DFT results

zircon-type ZrSiO₄, Al-N pair (Al_Si–N_O), charge +3, spin 1/2, about C1 symmetry, nucleus: Zr with 8 O at 2.02 to 2.44 Å, 3.31 Å from the atom with the most spin / DD-PBE0 on HSE06 geometries (remark: the isotropic part is numerically unsure by about 3 MHz; the isotropic part lacks core polarization) / ⁹¹Zr isotropic hyperfine coupling constant -13.0 MHz
monoclinic hafnium(IV) oxide, S-Zr pair (S_O–Zr_Hf), charge +1, spin 1/2, on the O site with 3 Hf at a mean 2.08 Å, about C1 symmetry, nucleus: Zr with 6 O at 2.04 to 2.23 Å and 1 S at 2.89 Å, part of the defect, 2.89 Å from the atom with the most spin / DD-PBE0 on HSE06 geometries (remark: this charge is never the stable one; the isotropic part is numerically unsure by about 3 MHz; the isotropic part lacks core polarization) / ⁹¹Zr isotropic hyperfine coupling constant -3.70 MHz
monoclinic ZrO2 (P21/c), Os on Zr's site, charge +1, spin 3/2, about C1 symmetry, nucleus: Zr with 7 O at 2.04 to 2.25 Å, 3.22 Å from the atom with the most spin / PBEsol on HSE06 geometries (remark: hardly checked against measurements for such a metal; the isotropic part is numerically unsure by about 3 MHz; the isotropic part lacks core polarization) / ⁹¹Zr isotropic hyperfine coupling constant -8.41 MHz
HfZrO4 (Pc), W on Hf's site next to interstitial O, polar orthorhombic phase, Hf and Zr in alternate (001) planes, charge -2, spin 1, about C1 symmetry, nucleus: Zr with 8 O at 2.06 to 2.87 Å, 3.51 Å from the atom with the most spin / r2SCAN on HSE06 geometries (remark: hardly checked against measurements for such a metal; the isotropic part is numerically unsure by about 3 MHz; the isotropic part lacks core polarization; in a test radical the isotropic part was over 25% off the all-electron value) / ⁹¹Zr isotropic hyperfine coupling constant -4.59 MHz
α-quartz silicon(IV) oxide, Ga-Zr pair (Ga_Si–Zr_Si), charge 0, spin 1/2, about C1 symmetry, nucleus: Zr with 4 O at 1.90 to 2.05 Å, part of the defect, 2.05 Å from the atom with the most spin / PBEsol on HSE06 geometries (remark: HSE06, which gave the structure, may spread the hole too far; the isotropic part is numerically unsure by about 3 MHz; the isotropic part lacks core polarization) / ⁹¹Zr isotropic hyperfine coupling constant 14.1 MHz
α-Al2O3 (R-3c), Si on Al's site next to Zr on Al's site, charge +1, spin 1/2, about C1 symmetry, nucleus: Zr with 6 O at 1.99 to 2.19 Å, part of the defect and with the most spin / r2SCAN on HSE06 geometries (remark: hardly checked against measurements for such a metal; this charge is never the stable one; much of the isotropic part may be the PAW potential's error; the isotropic part is numerically unsure by about 3 MHz; the orbital term is left out, and may be large; the isotropic part lacks core polarization; in a test radical the isotropic part was over 25% off the all-electron value) / ⁹¹Zr isotropic hyperfine coupling constant 145 MHz